Calculated properties

| crystal | symmetry | method | maximum local spin magnetic moment μ_spin within a sphere [μB] |
|---|---|---|---|
| Ba2LaUO6 | R-3 | r²SCAN+U | 0.91 |
| ZnScYLa | P4mm, #99 | r²SCAN | 0.38 |
| RbK2PbF8 | P2/m | r²SCAN | 0.48 |
| Co2CaB2N | I4/mmm, #139 | r²SCAN | 0.93 |